Calculated properties

| crystal | symmetry | case | theory | remark | result |
|---|---|---|---|---|---|
| Zr2Ru3In | P4/mmm | Au substituting for Ru (next to 6 Ru and 8 Zr), 1 in 12 | optB88-vdW | doubtful: it includes the strain energy of another functional's geometry | substitutional energy 0.29 eV |
| orthorhombic Ca₂AsH | Cmcm, No. 63 | neutral hydrogen monovacancy (VH), 32-atom cell, μ_i = μ_i(pure element) | DFT (r2SCAN) | - | ΔE_f 1.34 eV |
| tetragonal Hf₅CoZn₄ | P4/mmm, No. 123 | (110)-oriented surface, 4.6 Å slab | DFT-LDA | - | density of states N(E) averaged over approximately E_F ± 0.2 eV 1.067 states/eV per atom |
| Ru5Pt | P-6m2 | (11-20) surface, 8.1 Å film | OFR2 | - | work function 4.58 eV |